Simulation summary

Within r2SCAN shifted to the HSE06 gap, CoYH₄ (Cmcm, No. 63) is found to have a RI at 589 nm (along a) of 3.28, an index of refraction along b at a wavelength of 589 nm of 3.41 and an index of refraction along c at a wavelength of 589 nm of 3.64.

Within r2SCAN+rVV10 shifted to the HSE06 gap, ZrSeS (P3m1, No. 156) is found to have a no(589 nm) of 4.65 and an index of refraction along c at a wavelength of 589 nm of 3.33.

Within r2SCAN shifted to the HSE06 gap, Ag₂ZnC₂O₆ (C2/m, No. 12) is found to have a refractive index (589 nm, 17° from c) of 1.73, an index of refraction along b at a wavelength of 589 nm of 1.92 and a principal refractive index at 589 nm (13° from a) of 1.93.

Within r2SCAN shifted to the HSE06 gap, calcium hafnate (CaHfO₃) (Cmcm, No. 63) is found to have a RI at 589 nm (along a) of 1.98, an index of refraction along b at a wavelength of 589 nm of 1.99 and an index of refraction along c at a wavelength of 589 nm of 1.98.

Measurements on Nb2O5 (B, C2/c) find a refractive index of 2.64 (at 632.8 nm). Within r2SCAN shifted to the HSE06 gap, N-Nb2O5 (C2/m) is found to have a refractive index (589 nm, 21° from c) of 2.21, a principal refractive index at 589 nm (56° from a) of 2.22 and an index of refraction along b at a wavelength of 589 nm of 2.26.

chalcopyrite In₀.₅Al₀.₅As was studied in r2SCAN+rVV10 shifted to the HSE06 gap, where its no(589 nm) equals 3.54 and its index of refraction along c at a wavelength of 589 nm equals 3.47.

RuFeO₄ (I4₁md, No. 109) was studied in r2SCAN+U shifted to the HSE06 gap, where its no(589 nm) equals 3.92 and its index of refraction along c at a wavelength of 589 nm equals 3.72.

Within r2SCAN+U shifted to the HSE06 gap, YFeCrO5 (P21/c) is found to have an index of refraction along b at a wavelength of 589 nm of 2.31, a principal refractive index at 589 nm (27° from a) of 2.40 and a refractive index (589 nm, 27° from c) of 2.53.

WNb₃Ba₂O₁₂ (R3̄m, No. 166) was studied in r2SCAN+U shifted to the HSE06 gap, where its no(589 nm) equals 2.37 and its index of refraction along c at a wavelength of 589 nm equals 2.45.

Within r2SCAN shifted to the HSE06 gap, Cr₈Fe₂NiCuS₁₆ (R3m, No. 160) is found to have a no(589 nm) of 2.56 and an index of refraction along c at a wavelength of 589 nm of 2.73.

Within r2SCAN shifted to the HSE06 gap, Pu₂ZnF₈ (C2/m, No. 12) is found to have a refractive index (589 nm, nearly ⊥ ab plane) of 1.56, an index of refraction along b at a wavelength of 589 nm of 1.58 and a principal refractive index at 589 nm (5° from a) of 1.60.

CoSr₂H₅ (I4mm, No. 107) was studied in r2SCAN shifted to the HSE06 gap, where its no(589 nm) equals 1.80 and its index of refraction along c at a wavelength of 589 nm equals 2.24.